DFT results

We ran rev-vdW-DF2 on a sheet of MnZnBr4 (P2/m) (2 layers) and found that its ionization energy is 6.08 eV.
We ran PBEsol on the (11-20) surface of EuSrAsI (R3m) (4.5 Å film) and found that its ionization energy is 2.60 eV.
When a sheet of In2BrI (Amm2) (2 layers) is calculated with HSE06@PBE (remark: doubtful), the ionization energy is 4.93 eV.
When a sheet of PtSeTe (P3m1) (1 layer) is calculated with LDA (remark: doubtful), the ionization energy is 5.81 eV.
We ran PBE+U on the (10-10) face of hexagonal ZnSe (10.3-Å-thick slab) and found that its ionization energy is 5.86 eV. In experiments on ZnSe (phase not stated), the ionisation energy is 6.82 eV (photothreshold).
When the (111) face of cubic Mg2Sn (15.7-Å-thick slab) is calculated with r²SCAN, the ionization energy is 3.41 eV.
When the (100) face of SiGe (Iba2, orthorhombic) (10.2 Å slab, dangling bonds saturated with H) is calculated with PBEsol, the ionization energy is 4.09 eV.
We ran vdW-DF on the (11-20) face of Cd2SeTe (R3m, rhombohedral) (8.9-Å-thick slab) and found that its ionization energy is 5.54 eV.
When the (11-20) face of 2H-SiC (9.3 Å slab, dangling bonds saturated with H) is calculated with r2SCAN+D3(BJ), the ionization energy is 5.28 eV.
We ran rev-vdW-DF2 on an isolated sheet of WSeTe (P6_3mc, hexagonal) (layer count 1) (remark: doubtful) and found that its ionization energy is 5.51 eV.
When the (110) face of Na2S (Fm-3m, cubic) (20.3-Å-thick slab) is calculated with HSE06@PBE, the ionization energy is 5.37 eV.
We ran rev-vdW-DF2 on an isolated sheet of ReAg2Cl6 (R-3, rhombohedral) (layer count 1) and found that its ionization energy is 6.39 eV.